Computed values

TiO₂ anatase, I41/amd phase, (001) film, biaxial strain of +1%
functional: r2SCAN+rVV10
remark: not checked against measurements
oxygen character of the valence-band-edge states: 0.97
Ti-projected weight of the conduction band edge: 0.98

In-Zn-O in the amorphous phase (In:Zn at. ratio 1:3), O atom (bonded to 2 In and 2 Zn; 3.33 Å from the defect) at an O vacancy holding one H (charge -1; as H on metal; the missing O was bonded to 4 Zn; nearest metals Zn at 1.3 Å, Zn at 1.7 Å, Zn at 1.7 Å, Zn at 2.8 Å and In at 3.3 Å)
functional: HSE06 on r2SCAN geometries
remark: such values missed their lab check; a learned potential made the glass; it may ionize in a larger cell; metals trap two of the electrons, and in HSE06 such forms are almost never as stable as charge +1; includes a lasting rearrangement of the glass
¹⁷O QCC (C_Q): 2.16 MHz

a-In–Ga–Zn–O with cation ratio In:Ga:Zn = 4:1:1, In atom (bonded to 4 O and 1 H; to 5 O without the defect; 2.06 Å from the defect) at an O vacancy holding two H (charge 0; as two H on metals; the missing O was bonded to 4 In; nearest metals In at 2.2 Å, In at 2.2 Å, In at 2.2 Å, In at 2.3 Å and In at 3.7 Å)
functional: HSE06 on r2SCAN geometries
remark: such values missed their lab check, which had only other elements; a learned potential made the glass; includes a lasting rearrangement of the glass
¹¹⁵In quadrupolar coupling constant C_Q: 305 MHz

zinc blende BP (F-43m, #216), Sb_B center, net charge: +1, unpaired electrons: 1, free-carrier scattering omitted
functional: HSE06 (partly with r2SCAN force constants) + T-matrix and Boltzmann transport
remark: the same calculation in r2SCAN missed its lab check on dopants that give free carriers; leaves out scattering by the defect's spin or reorientation; from a small supercell, whose images affect the defect strongly
lattice thermal conductivity κL (300 K, 1e17 defects/cm³): 529 W/m·K
phonon thermal conductivity at 300 K and a defect density of 1 × 10¹⁸ cm⁻³: 496 W/m·K
κ_lat(300 K) at a defect concentration of 1×10¹⁹ cm⁻³: 364 W/m·K
κph (T = 300 K, N_def = 1 × 10²⁰ cm⁻³): 142 W/m·K

a free-standing (111) film of 10 cation layers cut from monoclinic (P21/c) Hf0.5Zr0.5O2, Hf and Zr in alternate planes, bare
functional: PBEsol on r2SCAN+rVV10 geometries
remark: not checked against measurements
E_surf (mean of both faces): 1.34 J m-2
E_rel (reference: bulk monoclinic P21/c): 204.6 meV per cation
magnitude of the vacuum-level offset between the two faces: 0.03 eV

gaseous Cu(C5Me5)2
functional: ωB97M-V//PBE0-D3(BJ)
spin multiplicity 2S+1 of the electronic ground state: 2

the reaction CCH2OH* → CCHOH* + H* on Ir(111)
functional: harmonic transition-state theory on rev-vdW-DF2
remark: this method missed its lab check on barriers
base-10 logarithm of the forward reaction rate constant in s⁻¹ at 200 °C: 8.1
base-10 logarithm of the forward reaction rate constant in s⁻¹ at 300 °C: 8.8
base-10 logarithm of the forward reaction rate constant in s⁻¹ at 400 °C: 9.3
common logarithm of the rate constant of the back reaction in s⁻¹ per site, at 300 °C and unit coverages: 6.1

gaseous HfOCl⁻, singlet, anion of: chlorooxohafnium
functional: ωB97X-D3(BJ)
internuclear separation R(Hf–O): 1.768 angstrom
internuclear separation R(Hf–Cl): 2.448 angstrom
∠Cl–Hf–O: 117 °